Calculated properties

| Formula | Symmetry | System | Theory | Result |
|---|---|---|---|---|
| LaLuAl2O6 | I-42m | - | HSE06@PBE | computed band gap 5.59 eV |
| AlB2-type YB2 | - | +1.5% axial strain in the [1-100] direction | PBEsol | density of states within about 0.2 eV of the Fermi level 0.319 states/eV per atom; mean Fermi velocity 6.117 10⁵ m/s; energy relative to the unstrained cell 2.746 meV/atom; uniaxial stress, positive in tension 5.246 GPa |